Calculated properties

Q: What does r2SCAN meta-GGA give for an O vacancy with added N near the interface of amorphous HfO2 on amorphous In3GaZn2O8 (0.5 Å into the amorphous In3GaZn2O8 from interface 1) (remark: one site in one model; a metastable level in HSE06; the glass itself may hold the carrier; the same calculation in HSE06 missed its lab check)?
A: The E$_t$ − E$_v$ (+1/0), a-In$_3$GaZn$_2$O$_8$ is 0.14 eV.

Task: estimate the HSE06 hybrid DFT result for a Ga$_\text{Si}$ center in β-Si$_3$N$_4$ (M$_{tot}$ = 1 μ_B at q = 0, M$_{tot}$ = 0 μ_B at q = -1) (remark: from an extrapolated curve; such barriers missed their lab check, and real ones can be far lower).
Answer: classical hole-capture energy barrier from the crossing of the configuration-coordinate curves, initial charge -1 0.00 eV and activation barrier for capture of a hole at charge -1, Marcus model 0.01 eV

Q: What does r2SCAN meta-GGA give for an O atom (bonded to 1 In, 1 Ga and 1 Zn at 1.83 to 2.18 Å) in amorphous InGaZnO4 (cooled at 270 K/ps) (defect-free, quenched sample 3) (remark: such values missed their lab check; a learned potential made the glass)?
A: The ¹⁷O quadrupole coupling constant (C_Q) is -4.37 MHz and the asymmetry η$_Q$ of the quadrupole coupling tensor is 0.86.

Q: What does PBE0-D3(BJ)//ωB97X-D3(BJ) give for gaseous MnI(CO)4⁺ (sextet, cation of: tetracarbonyliodomanganese) (remark: a ground state's spin is unsure)?
A: The quartet-state electronic energy with respect to the sextet state is 0.02 eV.

Task: estimate the RPBE//r²SCAN+rVV10 result for the removal of one surface atom as Ru(g) on initially clean Ru(10$\bar{1}$0) after adsorption of 6.5 O atoms per nm² (surface unit cell of 0.92 nm²) (remark: not checked against measurements; an upper bound; r2SCAN+rVV10's magnetism here may be an artefact).
Answer: ΔE$_{removal}$ at the most favorable site found, with any ligands drawn from the surface 6.81 eV

Q: What does optB88-vdW//r²SCAN+rVV10 give for isopropanol adsorbed on non-crystalline Al$_2$O$_3$ with 7.2 surface OH groups per square nanometer (1.11 nm² surface unit cell) (remark: not checked against measurements; one patch of a glass that a learned potential made; the slab has a lower form)?
A: The molecular ΔE$_{ads}$ (negative for binding) is -1.26 eV.

Q: What does r²SCAN ΔSCF give for As on N's site in wurtzite GaN (P63mc) (charge 0, atom: As with 4 Ga at 2.25 to 2.26 Å, part of the defect) (remark: such values missed their lab check)?
A: The As 3d binding energy minus that of arsenic substituting for gallium in charge state +2 is -5.09 eV, the initial-state term of ΔE$_B$(As 3d) (reference: As on the Ga site, defect charge +2) is -5.17 eV and the final-state component of the As 3d CLS (vs. As_Ga with q = +2) is 0.08 eV.

Task: estimate the ωB97M-V//ωB97X-D3(BJ) result for gaseous SnF3Br (name: bromotrifluorotin).
Answer: Br 4p contribution to the hole orbital after ionisation without geometry relaxation 95 % and RMS radius of the vertically ionized orbital 1.3 angstrom

Q: What does HSE06 on r²SCAN+rVV10 geometries give for a slab model of the tetragonal HfO$_2$ (001) surface (P42/nmc, free-standing, 6 cation layers) (Miller indices refer to a 3.6 × 3.6 × 5.2 Å cell, 1 O per 25 Å² cell on each surface replaced by 2 Cl each) (remark: not checked against measurements)?
A: The energy of the uncleaved crystal above the bulk monoclinic phase (space group P21/c) is 154.7 meV per cation.

Q: What does r2SCAN meta-GGA give for the symmetric tilt grain boundary in hcp Hf with tilt axis [1$\bar{1}$00] and grain boundary plane (11$\bar{2}$3)?
A: The shortest hafnium-hafnium distance is 2.82 angstrom.

Q: What does PBEsol on rescaled r²SCAN geometries (VASP) give for an interstitial sodium atom at a (0001) triple Shockley fault (3SSF) with (5,3) stacking in C1 Si1 (P6$_3$mc, No. 186) (4H structure, stacking in Zhdanov notation toward the Si-polar face, net charge +1, ΔE = E(site) − E(most stable bulk site on the polar fault's lower-energy side)) (remark: not checked against measurements; uncertain by about 0.01 eV from the potential step across the fault)?
A: The relative defect energy ΔE at a site neighbouring 4 C, 2.2 Å from the fault mid-plane on the anion-face side is 1.445 eV and the E$_{site}$ (2.5 Å from the fault midplane toward the cation face, neighbors: 3 C + 3 Si) is 0.189 eV.

Task: estimate the B2GP-PLYP-D3(BJ)//ωB97X-D3(BJ) result for electron-impact dissociative attachment of SiBrI$_3$ gas forming SiI$_3$ and Br⁻ (remark: not checked against measurements).
Answer: thermochemical threshold E$_{th}$(0 K) 0.29 eV

Task: estimate the DD-PBE0 on HSE06 geometries result for the (C$_\text{i}$ + Al$_\text{Si}$) complex in diamond cubic Si (charge 0, spin 1/2, about C2v symmetry, nucleus: Si with 4 Si at 2.33 to 2.36 Å, 3.24 Å from the atom with the most spin, mean of 4 alike).
Answer: spin-up minus spin-down electron count in the atom's Voronoi cell 0.035 electrons

Q: What does scalar-relativistic MP2 give for an isolated pair of neutral Sr and Hf atoms (lowest electronic state found, head-on collision, by centre-of-mass energy) (remark: not checked against measurements)?
A: The apsis of the collision at 300 eV is 0.933 angstrom, the apsis of the collision at 1000 eV is 0.689 angstrom and the apsis of the collision at 3000 eV is 0.510 angstrom.

Task: estimate the harmonic transition-state theory on rev-vdW-DF2 result for the reaction Al(N(CH3)2)(CH3)2* → Al(N(CH3)2)(CH3)* + CH3* on Al-terminated γ-TiAl(110) (remark: this method missed its lab check on barriers; no saddle was found on the path).
Answer: log10(k$_{rev}$/s⁻¹) at 300 °C, per site at unit coverages 10.5 and reactive sticking coefficient at 300 °C (log10) 0.0

Task: estimate the r2SCAN meta-GGA result for an H atom (neighbours Zn at 1.72 Å (which has 4 O); nearest O at 2.31 and 2.35 Å) with the most spin in its sphere at interstitial H (charge 0; as H on metal; nearest metals Zn at 1.7 Å, Zn at 2.4 Å, In at 2.8 Å, In at 3.1 Å and Zn at 3.2 Å) in In-Zn-O in the amorphous phase (In:Zn at. ratio 2:1) (remark: a learned potential made the glass; the structure isn't a minimum in HSE06; this form is never the stable one in HSE06).
Answer: s-channel spin population in the atom's projector augmented-wave sphere 0.247 electrons

Task: estimate the r²SCAN + T-matrix and Boltzmann transport result for Ca on Sn's site in rutile SnO2 (P42/mnm) (charge -2, no free-carrier scattering, 1e20 defects/cm³) (remark: this method missed its lab check on dopants that give free carriers).
Answer: average mass-only phonon-defect scattering rate at 1.5 THz 0.32 ns⁻¹, average mass-only phonon-defect scattering rate at 2 THz 1.1 ns⁻¹, average mass-only phonon-defect scattering rate at 3 THz 6.2 ns⁻¹, average mass-only phonon-defect scattering rate at 4 THz 25 ns⁻¹, average mass-only phonon-defect scattering rate at 6 THz 53 ns⁻¹ and average mass-only phonon-defect scattering rate at 8 THz 40 ns⁻¹

Q: What does ωB97M-V/SMD//B3LYP-D4 with no outer waters give for the [Zr(O$_2$)(H$_2$O)$_6$]2+ cation in aqueous media (distorted dodecahedral, singlet, ligand bound by 2 O; ligand, in any protonation state: peroxide)?
A: The lowest Wiberg bond order from Zr to the ligand's O is 0.78, the highest Wiberg bond order from Zr to the ligand's O is 0.79, the min. Zr–O(aqua) Wiberg bond order (WBO) is 0.31 and the max. WBI(Zr–OH2) is 0.38.

Q: What does r²SCAN on r²SCAN+rVV10 geometries give for a C atom (in CO; bonded to O, and to 3 Rh of the surface; one of 2 alike) of reacted Mo(CO)6 (split into C4MoO4 (on Rh) and 2 × CO (on Rh)) on bare (111)-oriented rhodium surface (adsorbed at a surface density of 1.01 × 10¹⁴ per cm²) (remark: other products may be lower)?
A: The initial-state Bader charge of C (no core hole) is 0.77 e, the final-state partial charge on C from Bader analysis, including the charge of the core hole is 0.08 e and the number of electrons gained by the adsorbate on core-hole formation from Bader analysis, which overestimates the charge transfer is 1.16.

Q: What does HSE06 + Boltzmann transport with a constant relaxation time give for La1 Ni9 Si2 (I4$_1$/amd, No. 141) (crystal structure from r2SCAN) (remark: the same calculation in r2SCAN missed its lab check on Hall coefficients for a constant mean free path; so anisotropic that a polycrystal's value can lie far from the mean)?
A: The ordinary Hall effect (OHE) coefficient in a weak a-axis magnetic field at 295 K (negative for electrons) is -1.50 ×10⁻¹⁰ m³/C, the normal Hall coefficient at 295 K in a weak magnetic field parallel to c (negative for n-type conduction) is 0.479 ×10⁻¹⁰ m³/C and the 295 K ordinary Hall coeff. (low field, avg. over directions, − for electrons, + for holes) is -0.842 ×10⁻¹⁰ m³/C.

Q: What does DFT-LDA give for parallel-stacked bilayer H-MoTe$_2$ sliding from AbA BcB to AbA CaC (P$_⊥$ = 2 GPa, sites bottom → top, anions uppercase) (remark: not checked against measurements)?
A: The energy per unit length of a shear soliton (FK model) is 1.406 eV/nm, the tensile domain-wall energy per unit length in the FK model is 2.236 eV/nm and the domain wall width w$_{tensile}$ (FK model) is 3.60 nm.

Task: estimate the r²SCAN+rVV10 result for polar orthorhombic HfO$_2$ containing Si on 3.12% of cation sites and uncompensated V_O on 1.56% of O sites (fully relaxed, single Hf$_{31}$SiO$_{63}$ SQS) (remark: not checked against measurements).
Answer: ⟨ε^S⟩, static relative permittivity 21.5, mean electronic dielectric constant 4.87, long-axis (a) static dielectric constant, strain-clamped 18.9, static dielectric constant along b at fixed strain 23.5 and static relative permittivity ε$_r$ along the polar c-axis at constant strain 22.0

Task: estimate the rev-vdW-DF2 on r²SCAN+rVV10 geometries result for the reaction P-O + NH3 → P-NH2 + H-O of one molecule with one P-O bond in B- and P-doped silica glass with B:P:Si = 3:2:14 (simulated as Si$_{28}$B$_6$P$_4$O$_{75}$) (attack at P in 4-fold O coordination, leaving O attached to 1 B and 1 P with a bond angle of 110°, at one 1.56 Å bond selected for a low-energy TS) (remark: the same calculation in r2SCAN+rVV10 missed its lab check on reaction energies; the glass is a bond-switching model; other bonds change too; includes a lasting rearrangement of the glass).
Answer: reaction energy ΔE referenced to the isolated molecule and the bare glass, negative if favorable -0.03 eV

Q: What does r²SCAN+rVV10 give for (cyclopentadienyl)tris(dimethylamido)zirconium adsorbed on non-crystalline SiO$_2$ with 4.1 surface OH groups per square nanometer (1.45 nm² surface unit cell) (remark: not checked against measurements; one patch of a glass that a learned potential made; the slab has a lower form)?
A: The molecular ΔE$_{ads}$ (negative for binding) is -1.37 eV.